Calculated properties

When rhombohedral Cu1 Lu1 O2 (R-3m) is calculated with MACE-MPA-0 (machine-learned potential), the lowest zone-centre optic mode frequency (negative when imaginary) is 105.2 cm-1.
We ran PET-OMat-S+D3(BJ) (machine-learned potential) on CaCu2GeS4 (I-42m) and found that its lowest zone-centre optic mode frequency (negative when imaginary) is 58.51 cm-1.
We ran PET-MAD-S 1.6 (machine-learned potential) on rhombohedral Al4 Pt2 Ru1 (R-3m) and found that its lowest zone-centre optic mode frequency (negative when imaginary) is 96.33 cm-1.
When rhombohedral Ag1 Au3 Zn4 (R-3m) is calculated with MACE-MPA-0 (machine-learned potential), the lowest zone-centre optic mode frequency (negative when imaginary) is 37.19 cm-1.
We ran r2SCAN on tetragonal Fe1 Hf3 Rh2 (P4/mmm) and found that its lowest zone-centre optic mode frequency (negative when imaginary) is 64.01 cm-1.
We ran PBEsol on trigonal Cs1 F6 Hg1 Na1 (P312) and found that its lowest zone-centre optic mode frequency (negative when imaginary) is 16.57 cm-1.
We ran PET-OMat-S (machine-learned potential) on cubic Mn1 Rh1 Te1 (F-43m) and found that its lowest zone-centre optic mode frequency (negative when imaginary) is 156.3 cm-1.
When tetragonal C1 Fe1 La1 N1 (P4/nmm) is calculated with PET-OMat-S (machine-learned potential), the lowest zone-centre optic mode frequency (negative when imaginary) is 97.36 cm-1.
We ran MACE-MPA-0 (machine-learned potential) on tetragonal Cu1 Ni2 Zr1 (I4/mmm) and found that its lowest zone-centre optic mode frequency (negative when imaginary) is 128.5 cm-1.
We ran SevenNet-l3i5 (machine-learned potential) on hexagonal Co1 Fe1 Pt1 (P-6m2) and found that its lowest zone-centre optic mode frequency (negative when imaginary) is 54.29 cm-1.
We ran PBEsol on tetragonal Ag2 Be1 I4 (I-42m) and found that its lowest zone-centre optic mode frequency (negative when imaginary) is 30.10 cm-1.
We ran PET-MAD-S 1.6+D3(BJ) (machine-learned potential) on tetragonal Al4 As4 Ga1 Sb1 (I-4m2) and found that its lowest zone-centre optic mode frequency (negative when imaginary) is 60.10 cm-1.
We ran PBEsol on monoclinic iron(II) niobate (FeNb<sub>2</sub>O<sub>6</sub>) (C2/m) and found that its lowest zone-centre optic mode frequency (negative when imaginary) is -87.33 cm-1.
We ran PET-OMAD-S (machine-learned potential) on tetragonal Ag5 Pt4 (I4/mmm) and found that its lowest zone-centre optic mode frequency (negative when imaginary) is 93.54 cm-1.
When trigonal Co2 La6 Rh1 (P-31m) is calculated with PET-OMat-S (machine-learned potential), the lowest zone-centre optic mode frequency (negative when imaginary) is 43.59 cm-1.
When tetragonal Al2 La1 Pd1 Pt1 (P4/nmm) is calculated with PET-MAD-S 1.6 (machine-learned potential), the lowest zone-centre optic mode frequency (negative when imaginary) is 47.29 cm-1.
When tetragonal Au4 Ni1 (I4/m) is calculated with PBEsol, the lowest zone-centre optic mode frequency (negative when imaginary) is 70.27 cm-1.
When BaMnAs2O8 (C2/m) is calculated with PBEsol (remark: not the ground state), the lowest zone-centre optic mode frequency (negative when imaginary) is 55.71 cm-1.
We ran rVV10 on monoclinic Bi1 Se4 Te1 (P2/m) and found that its lowest zone-centre optic mode frequency (negative when imaginary) is 42.07 cm-1.
When tetragonal Al1 As5 In4 (I-4) is calculated with MACE-MPA-0+D3(BJ) (machine-learned potential), the lowest zone-centre optic mode frequency (negative when imaginary) is 61.03 cm-1.
We ran PET-OMat-S (machine-learned potential) on rhombohedral Cd1 In4 P4 Se1 (R3m) and found that its lowest zone-centre optic mode frequency (negative when imaginary) is 32.28 cm-1.
We ran rVV10 on SiSbTe3 (R-3) and found that its lowest zone-centre optic mode frequency (negative when imaginary) is 35.06 cm-1.
We ran PBEsol on Mg3Y3Cu2Ga (P-62m) and found that its lowest zone-centre optic mode frequency (negative when imaginary) is 88.54 cm-1.
We ran PET-MAD-S 1.6 (machine-learned potential) on cubic Bi1 Ru2 Sc1 (Fm-3m) and found that its lowest zone-centre optic mode frequency (negative when imaginary) is 150.7 cm-1.